Within r2SCAN+rVV10, a surface O atom (bonded to 2 Ru, and to Si of the adsorbate; 0.6 Å above the adsorbate-free surface's top heavy atom) beside reacted SiH2Cl2 (split into ClHSi (on O and Ru), H (on Ru) and Cl (on Ru)) on Ru(0001), with a quarter layer of O in hcp hollows (2×2) (coverage 0.99 per nm²) (remark: other products may be lower) is found to have a shortest bond length O-Ru of 2.14 Å, a longest bond length O-Ru of 2.32 Å and a bond length O-Si (to the adsorbate) of 1.66 Å.